Simulation summary

* barium interstitial in hydrogenated silicon nitride glass (SiN:H), 20 at.% hydrogen, q = +1, midgap Fermi level, mean over the most stable site in each supercell: r²SCAN+rVV10 on r²SCAN geometries (remark: not checked against measurements; the glass is a bond-switching model; charge or spin leaves the guest in some cells) solution energy (against bulk Ba) -1.67 eV, solution energy (against a free Ba atom) -3.87 eV
* clean Ru(0001), C atom (bonded to 3 H and C; C-C 1.50 Å; one of 3 alike) of intact adsorbed Si(OEt)4, adsorbate coverage of 0.99 per nm²: RPBE ΔSCF on r²SCAN+rVV10 geometries (remark: not checked against measurements; the hole is probably overscreened in this small cell) core-level C 1s binding-energy shift (relative to C bonded to 3 H and C in gaseous Si(OEt)4, after adding the adsorbate-free surface's work function) -0.22 eV